Calculated properties

Formula; Space group; Case; Method; Result
monoclinic Ag2AlTe3 (silver aluminum telluride); Cc; neutral silver-on-aluminum antisite (AgAl), 36-atom cell, μi = μi(pure element); DFT-PBEsol; defect formation energy 1.68 eV
tetragonal Pd2ZnIn intermetallic; P4/mmm; cadmium-on-indium substitution (CdIn), site fraction 1/8; SevenNet-l3i5 (machine-learned potential); substitutional energy 0.02 eV
Sc5Pt4Ga; P4/mmm; (110) surface, 9.3 Å film; DFT-PBEsol; density of states within about 0.2 eV of the Fermi energy 0.490 states/eV per atom
tetragonal Y3ScAg2 intermetallic; P4/mmm; (110) facet, thickness t = 10.1 Å; DFT (r2SCAN); WF 3.11 eV
MgHfRh4Zn2; P4/mmm; neutral Mg vacancy, 32-atom cell, from the pure elements; SevenNet-l3i5 (machine-learned potential); defect formation energy 2.55 eV
tetragonal ordered In0.6Ga0.4P(100); I-4m2; thickness t = 8.0 Å; DFT (r2SCAN); surface energy per unit area 0.75 J/m^2
LaY5Bi6; C2/m; -; HSEsol; density of states within about 0.4 eV of the Fermi energy 0.103 states/eV per atom
rhombohedral AgVF6 (silver vanadium fluoride); R-3; neutral vanadium vacancy (Vac_V), 32-atom cell, μi = μi(pure element); DFT (r2SCAN); defect formation energy 16.08 eV